Task: estimate the r2SCAN result for Ru at the Σ5 (210)[001] symmetric tilt grain boundary in fcc Rh (substituting for Rh, 1.24 solute atoms per nm²).
Answer: nearest-neighbour Ru–Rh spacing (minimum) 2.34 Å, Bader partial charge on the Ru solute 0.25 e and increase in normal expansion over the pure, solute-free grain boundary -0.01 Å

Q: What does r2SCAN give for N at the Σ17 (530)[001] symmetric tilt grain boundary in bcc Mo (interstitial, 3.46 solute atoms per nm²)?
A: The nearest-neighbour N–Mo spacing (minimum) is 2.04 Å, the Bader partial charge on the N solute is -1.53 e and the increase in normal expansion over the pure, solute-free grain boundary is 0.17 Å.

Task: estimate the HSE06-D3//r2SCAN+rVV10 result for adsorbed N2O on an isolated S-deficient MoS2 monolayer, one out of every 16 upper-face S atoms being absent (0.72 intact molecules per nm²) (remark: not checked against measurements; at best metastable, as a reacted form is lower in r2SCAN+rVV10).
Answer: adsorption energy, defined as E(adsorbate/surface) − E(surface) − E(free adsorbate) -2.00 eV

Task: estimate the ωB97M-V//r2SCAN+rVV10 with a CCSD(T) cluster correction result for the reaction Cl* + H* → HCl(g) (recombinative desorption) at the two atoms of one dimer (Si-Cl and Ge-H) on 2×1-reconstructed Si(001), otherwise Cl-terminated (in-plane supercell area 2.36 nm²) (remark: not checked against measurements).
Answer: reaction energy ΔEr to the isolated products 2.65 eV, ΔEr to the adsorbed product state, prior to desorption 2.11 eV and energy required to desorb the gaseous product 0.54 eV

Task: estimate the HSE06 result for Te on Si's site next to a vacancy of Si in diamond cubic Si (Fd-3m) (charge +1, spin 1/2, about Cs symmetry, nucleus: Si with 3 Si at 2.35 to 2.48 Å, 3.7 Å from the atom with the most spin, mean of 2 alike) (remark: the isotropic part lacks core polarization).
Answer: isotropic hyperfine constant a(²⁹Si) -27.0 MHz and ²⁹Si anisotropic hyperfine parameter b (with A∥ = a + 2b) -2.00 MHz

Task: estimate the r2SCAN+rVV10 result for O/c-TaN(100) (cubic phase) with 2.6 O atoms nm⁻² adsorbed on the originally clean surface (0.77 nm² slab cell) (remark: a rebuilt layer, which a real surface needn't reach; r2SCAN+rVV10's magnetism here may be an artefact; the starting surface has a lower form).
Answer: mean atoms-in-molecules (AIM) charge by Bader partitioning for added O with Ta coordination number 1 -0.95 e and mean O-Ta bond distance for added O coordinated to 1 Ta 1.714 Å

Task: estimate the rev-vdW-DF2 result for an ordered monolayer of the amine C12H27N (R-NH2 → RNH2*, R = dodecyl) on bare TiN(100) (3.74 molecules per nm², 1 per cell) (remark: this kind of calculation missed its lab check).
Answer: z_max(molecules) − z_max(uncoated surface), excluding H atoms 11.2 Å

Q: What does HSE06-D3//r2SCAN+rVV10 give for SiH4 adsorbed on chlorinated rutile TiO2(110), with 2.6 terminal Cl and 2.6 bridging Cl per nm² (coverage 0.87 per nm², intact) (remark: not checked against measurements; depends on the slab's thickness; at best metastable, as a reacted form is lower in r2SCAN+rVV10)?
A: The adsorption energy, defined as E(adsorbate/surface) − E(surface) − E(free adsorbate) is -0.68 eV.

Task: estimate the r2SCAN result for K interstitial in a-Ti37Al27C36 (largest-void insertion with ionic relaxation, mean of the per-site values) (remark: a learned potential made the glass).
Answer: K magmom at the transition state of the easiest hop 0.0 μB and distance between K and the closest neighboring atom at the saddle point of the lowest-barrier jump 2.68 Å

Task: estimate the RPBE//rev-vdW-DF2 result for CH3CHCHC/C49-TiSi2(021) (Si-terminated, a < c < b) (remark: the same calculation in rev-vdW-DF2 missed its lab check).
Answer: ΔE_form (ref. CH4(g) and H2(g)) 4.77 eV

Task: estimate the ωB97M-V//ωB97X-D3(BJ) result for gaseous GeMe(NMe2) (name: (dimethylamido)(methyl)germanium).
Answer: GS spin multiplicity 1

Q: What does r2SCAN+rVV10 give for HfO2:Si (6.25 cat%) in the monoclinic P21/c phase (εxx = εyy = +2% referred to the polar phase's (001) plane, this phase's own lowest-energy orientation, one SQS realization, Hf30Si2O64)?
A: The mean qB(Si) is 3.29 e, the mean qB(Hf) is 2.72 e and the mean qB(O) is -1.38 e.

Task: estimate the binary-encounter-Bethe (BEB) theory on Hartree-Fock orbitals with an ωB97M-V threshold result for gaseous ZnF(NH2) (name: amidofluorozinc) (remark: not checked against measurements).
Answer: total electron-impact ionization cross section Q_ion(100 eV) 6.14 Å², total electron-impact ionization cross section Q_ion(200 eV) 5.53 Å², total electron-impact ionization cross section Q_ion(500 eV) 3.72 Å² and total electron-impact ionization cross section Q_ion(1000 eV) 2.42 Å²

Task: estimate the a mean-field microkinetic model on r2SCAN+rVV10//rev-vdW-DF2 (worse than guessing on published processes) result for thermal ALD of RuSi using RuF5 followed by SiHCl3 and then H2 on Ru/Si-terminated CsCl-type RuSi(110) (doses: 10 Pa for 2 s then 100 Pa for 10 s then 100 Pa for 10 s, with 5 s purges) (remark: this model missed its lab check; some by-products' volatility is assumed; saturation is unsure, as dense layers rebuild the surface; self-limited growth).
Answer: net Ru loading per cycle at T = 200 °C 3.3 atoms/nm² and net Si loading per cycle at T = 200 °C 3.2 atoms/nm²

Q: What does transition-state theory on RPBE give for a single Au adatom at an A step (with a square microfacet) of Co(0001) (remark: the same calculation in r2SCAN+rVV10 missed its lab check on barriers)?
A: The rate constant k(25 °C) per path for terrace hops is 4.4e+10 s⁻¹.

Task: estimate the r2SCAN-D4//ωB97X-D3(BJ) result for the gas-phase dissociative electron attachment e⁻ + Ga(EtCp)Me2 → GaMe2 + EtCp⁻ (remark: not checked against measurements).
Answer: thermochemical threshold at 0 K 1.20 eV